SiF$_{2}$N(CH$_{3}$)$_{2}$* → N(CH$_{3}$)$_{2}$* + SiF$_{2}$* on Co/Si-terminated CoSi$_{2}$(110)
functional: harmonic transition-state theory on optB88-vdW//rev-vdW-DF2
remark: the same calculation in rev-vdW-DF2 missed its lab check on barriers; the saddle has no imaginary mode on a rigid slab
200 °C forward rate constant, log10(k/s⁻¹): 6.7
300 °C forward rate constant, log10(k/s⁻¹): 7.8
400 °C forward rate constant, log10(k/s⁻¹): 8.7
log₁₀(k_−1/s⁻¹), reverse step, per site with θ = 1 for each reacting adsorbate, T = 300 °C: 8.5

Fe on Ga's site with added H near the interface of Si3N4 on the polar faces of GaN, at a depth of 3.2 Å in GaN, measured from interface 1 between its Ga face (0001) and Si$_{3}$N$_{4}$
functional: HISS
remark: one site in one model; one charge is only metastable; its depth differs with its charge; not checked against measurements
defect transition level (0/-1) above E$_{V}$ of GaN: 4.44 eV

the gas-phase dissociative ionization e⁻ + W(CO)4(thf) → W(CO)3(thf)⁺ + CO + 2 e⁻, thf: tetrahydrofuran
functional: PBE0-D3(BJ)//ωB97X-D3(BJ)
remark: not checked against measurements
thermochemical reaction threshold ΔE(0 K): 8.87 eV

WN in Pm$\bar{3}$m, migration of the In interstitial
functional: RPBE on r2SCAN geometries
remark: not checked against measurements
migration barrier in all three dimensions: 5.28 eV
solution energy at the highest saddle point, relative to bulk In: 9.90 eV

HfN in Fm-3m, Ge migration by the vacancy mechanism, on Hf's site, paired with a vacancy of Hf
functional: r²SCAN
Bader charge on Ge at the saddle point: 1.06 e
Ge magnetic moment at the saddle point: 0 μB
saddle-point relaxation volume: 5.8 Å³
minimum Ge-N distance at the transition state: 1.97 Å
minimum Ge-Hf distance at the transition state: 2.55 Å

antipolar orthorhombic (Pbca) ZrO$_{2}$ doped with 6.25 cat.% Ca, charge-compensated by oxygen vacancies on 3.12% of the O sites, 0% biaxial strain relative to the polar phase's (111) plane, lowest-energy orientation for this phase, one Zr$_{30}$Ca$_{2}$O$_{62}$ SQS cell
functional: PBEsol
remark: not checked against measurements
pseudocubic short-axis length: 5.038 Å
intermediate pseudocubic lattice parameter: 5.117 Å
long-axis lattice parameter of the pseudocubic cell: 5.248 Å

Q³ α-cristobalite SiO$_{2}$(101) surface (4.9 SiOH nm⁻²), band of the O-H stretch of weakly hydrogen-bonded OH bonded to Si (the higher in wavenumber of 2 such; 3 modes per cell) at the reacting site before the step O-H* + Si(nPr)(OMe)3 → O-Si(nPr)(OMe)2* + MeOH, 1.6 nm² supercell
functional: rev-vdW-DF2
remark: not checked against measurements
IR band intensity per simulation cell (electric field along the surface normal): 7.3 km/mol

interstitial carbon close to the interface of SiO$_{2}$ with the (1$\bar{1}$00) face of 4H-SiC, 0.9 Å into the 4H-SiC from interface 1, bonded to 3 C at charge +2, bonded to 3 C + 1 Si at charge -2
functional: HSE06
remark: one site in one model; one charge is only metastable; includes a wider rearrangement of the stack; the defect moves or rebonds away from this site; this method missed its lab check
(-1/-2) charge transition level above the VBM of 4H-SiC: 3.43 eV
-1/-2 transition level below the CBM of 4H-SiC: -0.29 eV
(-1/-2) charge transition level above the VBM of amorphous SiO$_{2}$: 5.57 eV
E$_{C}$ − E$_{t}$ (-1/-2, a-SiO$_{2}$): 1.90 eV